Calculated properties

NbV4Mn5 in P4/mmm was studied in DFT-PBEsol, where its mean atomic volume equals 11.9 Å³ per atom.
Within DFT-r2SCAN, BaTl$_{2}$W$_{2}$O$_{8}$ in R$\bar{3}$m, #166 is found to have a mean atomic volume of 18.2 Å³ per atom.
Within DFT-HSE06, CuBSSe in I2$_{1}$2$_{1}$2$_{1}$, #24 is found to have a mean atomic volume of 15.5 Å³ per atom.
1T-vanadium disulfide was studied in rVV10, where its mean atomic volume equals 17.7 Å³ per atom.